Simulation summary

crystal, symmetry, theory, volume-normalized absorption cross section of a small nanosphere in water (400–700 nm) [μm²/μm³], volume-normalized absorption cross section of a small nanosphere in water (700–1350 nm) [μm²/μm³]
Ni2IrTe6, "C2/m, monoclinic", r²SCAN+rVV10, 19, 4.3
LaNiGa2, Cmmm, DFT-r2SCAN, 19, 6.8
CrB4, Immm, DFT-r2SCAN, 7.6, 4.5
YMgGaSn, "Pmmm, orthorhombic", DFT-r2SCAN, 15, 4.9
Ca5Sb3, "P6_3/mcm, hexagonal", r²SCAN+rVV10, 8.2, 2.1
MgCuAgAl, F-43m, DFT-r2SCAN, 8.6, 7.1
W7Mo5, "Cmmm, orthorhombic", DFT-r2SCAN, 9.6, 5.2
Y4Rh3Cu, "P4/mmm, tetragonal", DFT-r2SCAN, 23, 6.7
SrZr3N4, P63/mmc, DFT-r2SCAN, 33, 7.4
ScZr5, "Amm2, orthorhombic", DFT-r2SCAN, 12, 4.1
Sc4SnSbN2, "P-6m2, hexagonal", DFT-r2SCAN, 20, 4.7
Mg6PdCu, "I4/mmm, tetragonal", DFT-r2SCAN, 11, 2.8